Calculated properties

Cr$_{5}$W$_{11}$ (space group Pm) by GGA-PBEsol -> density 16.41 g/cm³, energy above competing phases 92 meV/atom, states at Fermi level 0.59 per eV per atom
C$_{3}$InZr$_{4}$ (space group P6$_{3}$/mmc) by r²SCAN -> density 6.79 g/cm³, energy above competing phases 0 meV/atom, cohesive energy 6.93 eV/atom, states at Fermi level 0.21 per eV per atom
NiGaO3 (space group P-1) by r²SCAN -> density 6.24 g/cm³, energy above competing phases 71 meV/atom, cohesive energy 4.71 eV/atom
SnYZr (space group I4/mmm) by r2SCAN+rVV10 -> density 6.34 g/cm³, energy above competing phases 27 meV/atom, cohesive energy 5.30 eV/atom, states at Fermi level 0.58 per eV per atom
Ge$_{2}$NiPt (space group P2$_{1}$/m) by r²SCAN -> density 11.11 g/cm³, energy above competing phases -11 meV/atom, cohesive energy 4.90 eV/atom, states at Fermi level 0.38 per eV per atom
GeNa$_{3}$Te$_{3}$ (space group P2$_{1}$/c) by r2SCAN+rVV10 -> density 4.00 g/cm³, energy above competing phases 11 meV/atom, cohesive energy 2.92 eV/atom; vs lab value: GeNa3Te3 (monoclinic): density = 3.91 g/cm³ (X-ray density)
Cd$_{3}$SSe$_{2}$ (space group Cc) by r²SCAN -> density 5.28 g/cm³, energy above competing phases 4 meV/atom, cohesive energy 2.65 eV/atom
Ga$_{3}$Ti$_{2}$Zn (space group Cmmm) by r²SCAN -> density 6.76 g/cm³, energy above competing phases -4 meV/atom, cohesive energy 3.69 eV/atom, states at Fermi level 0.42 per eV per atom
OSc$_{6}$Y$_{2}$ (space group I4/mmm) by r²SCAN -> density 3.59 g/cm³, energy above competing phases 112 meV/atom, cohesive energy 4.52 eV/atom, states at Fermi level 1.21 per eV per atom
ScNb2O6 (space group P42/mnm) by r²SCAN -> density 5.07 g/cm³, energy above competing phases 49 meV/atom, cohesive energy 6.89 eV/atom, states at Fermi level 0.19 per eV per atom
CsSH (space group I4/m) by r2SCAN+rVV10 -> density 3.65 g/cm³, energy above competing phases -198 meV/atom, cohesive energy 3.04 eV/atom
Sc$_{8}$Te (space group I4/mmm) by r2SCAN+rVV10 -> density 3.78 g/cm³, energy above competing phases 133 meV/atom, cohesive energy 4.21 eV/atom, states at Fermi level 0.89 per eV per atom
Ag$_{2}$InTe$_{3}$ (space group Cc) by r²SCAN -> density 5.99 g/cm³, energy above competing phases 46 meV/atom, cohesive energy 2.72 eV/atom, states at Fermi level 0.49 per eV per atom
Cu$_{32}$Ga$_{15}$PtSc$_{16}$ (space group Im$\bar{3}$m) by r²SCAN -> density 7.19 g/cm³, energy above competing phases 30 meV/atom, cohesive energy 4.12 eV/atom, states at Fermi level 0.36 per eV per atom
ordered Ga$_{2}$Sn$_{0.25}$Si$_{1.75}$O$_{7}$ (space group P1) by r²SCAN -> density 4.44 g/cm³, energy above competing phases 69 meV/atom, cohesive energy 5.59 eV/atom
C$_{2}$CoN$_{2}$S$_{2}$ (space group C2/m) by r2SCAN+rVV10 -> density 2.77 g/cm³, energy above competing phases 360 meV/atom, cohesive energy 5.03 eV/atom; vs lab value: density = 1.955 g/cm³
CoIn2 (space group Fddd) by r2SCAN+rVV10 -> density 8.78 g/cm³, energy above competing phases 47 meV/atom, cohesive energy 3.40 eV/atom, states at Fermi level 0.50 per eV per atom; vs lab value: density = 8.68 g/cm³ (CuMg2 type)
Ni$_{2}$Se$_{3}$Sn (space group P$\bar{3}$m1) by r2SCAN+rVV10 -> density 6.93 g/cm³, energy above competing phases 32 meV/atom, cohesive energy 3.93 eV/atom, states at Fermi level 0.37 per eV per atom
TaW$_{7}$ (space group Im$\bar{3}$m) by BEEF-vdW -> density 18.64 g/cm³, energy above competing phases 1 meV/atom, states at Fermi level 0.40 per eV per atom
Ga$_{3}$Zr$_{2}$ (space group Fdd2) by r²SCAN -> density 7.25 g/cm³, energy above competing phases -3 meV/atom, cohesive energy 4.67 eV/atom, states at Fermi level 0.46 per eV per atom
InAl53N54 (space group R3) by r²SCAN -> density 3.37 g/cm³, energy above competing phases 6 meV/atom, cohesive energy 5.78 eV/atom
La$_{2}$O$_{5}$Sc$_{2}$ (space group Imma) by r2SCAN+rVV10 -> density 5.73 g/cm³, energy above competing phases 86 meV/atom, cohesive energy 6.99 eV/atom, states at Fermi level 0.04 per eV per atom
FGdSe (space group P4/nmm) by r²SCAN -> density 7.71 g/cm³, energy above competing phases -5 meV/atom, cohesive energy 5.63 eV/atom
As$_{2}$Fe$_{2}$H$_{2}$O$_{10}$Pb (space group Cc) by r2SCAN+U -> density 5.33 g/cm³, energy above competing phases -12 meV/atom; vs lab value: As2Fe2H2O10Pb (carminite, Cccm): density = 5.22 g/cm³ (natural mineral, Western Australia)
PrAlTeO₆ (space group P-31c) by r²SCAN -> density 5.65 g/cm³, energy above competing phases -18 meV/atom
HfPb$_{7}$Sn$_{8}$Te$_{16}$ (space group C2/m) by r2SCAN+rVV10 -> density 7.40 g/cm³, energy above competing phases 73 meV/atom, cohesive energy 3.36 eV/atom, states at Fermi level 0.31 per eV per atom
Al$_{3}$Ru (space group P4$_{2}$/mnm) by r2SCAN+rVV10 -> density 4.40 g/cm³, energy above competing phases 93 meV/atom, cohesive energy 4.97 eV/atom
Ag$_{3}$BeHf$_{20}$Sn$_{12}$ (space group P$\bar{3}$1m) by r²SCAN -> density 11.86 g/cm³, energy above competing phases 22 meV/atom, cohesive energy 5.37 eV/atom, states at Fermi level 0.55 per eV per atom
BaPd$_{5}$Sn$_{3}$ (space group Cmcm) by r²SCAN -> density 8.73 g/cm³, energy above competing phases 1 meV/atom, cohesive energy 4.23 eV/atom, states at Fermi level 0.40 per eV per atom
N$_{2}$NbY (space group P6$_{3}$/mmc) by r²SCAN -> density 7.16 g/cm³, energy above competing phases 0 meV/atom, cohesive energy 6.68 eV/atom
α-LiAlO2 (space group R-3m) by r²SCAN -> density 3.43 g/cm³, energy above competing phases -86 meV/atom, cohesive energy 5.68 eV/atom; vs lab value: density = 3.401 g/cm³ (α)
CuPrSe$_{2}$ (space group P2$_{1}$/c) by r²SCAN -> density 6.58 g/cm³, energy above competing phases -10 meV/atom